Within r²SCAN+rVV10//rev-vdW-DF2, the reaction 3 Ir(C2H4)2Cp(g) + 5/2 Si2H6(g) → Ir3Si5(s) + 3 CpH(g) + 6 C2H4(g) + 6 H2(g) (remark: this method missed its lab check, putting depositions too far uphill) is found to have an electronic contribution to the reaction energy of -6.30 eV, a ΔG at 200 °C with each gas at 1 bar of -12.46 eV, a ΔG at 300 °C with each gas at 1 bar of -13.66 eV and a ΔG at 400 °C with each gas at 1 bar of -14.85 eV.
The reaction Hf(NMe2)2* + F* + Ga(NMe2)3(g) → Hf(NMe2)3* + GaF(NMe2)2(g) at a top Hf atom (originally bonded to 6 F) on HfF4(100) (1.52 nm² cell) was studied in rev-vdW-DF2//r²SCAN+rVV10 (remark: not checked against measurements; a state may be metastable), where its reaction energy ΔE for taking up the ligand equals 1.36 eV.
Within RPBE, Ca on Al's site paired with one Al vacancy in Al4Ca [I4/mmm] (remark: not checked against measurements) is found to have an E_bind (Al vacancy and Ca on Al's site, energy cost of separating the pair) of 1.21 eV.
Within r²SCAN+rVV10, the ligand transfer F* + SiHCl(CH3)2 → Cl* + SiHF(CH3)2, which hands Cl to a top In atom (originally bonded to 3 O and 3 F) on fluorinated In2O3(111) surface of the bixbyite phase at a F coverage of 3.4 nm⁻² (lateral cell area of 1.78 nm²) (remark: this method missed its lab check on barriers) is found to have an intrinsic barrier from the adsorbed state of 0.81 eV, an ETS relative to the separated reactants of 0.30 eV, a reverse barrier from the adsorbed products of 1.74 eV and a highest overall barrier between any state and a later state, with the desorption step counted of 0.81 eV.